Task: estimate the r2SCAN result for Nb5Ga4 (P6_3/mcm).
Answer: shear modulus 100 GPa, Young's modulus 252 GPa, Poisson ratio 0.26, density 8.28 g/cm³, hydrostatic bulk modulus 171 GPa and universal anisotropy index 0.05

Q: What does r2SCAN give for MgNi6Ga5 (Cmmm)?
A: The resistivity times mean free path along worst axis is 9.62 ×10⁻¹⁶ Ω m².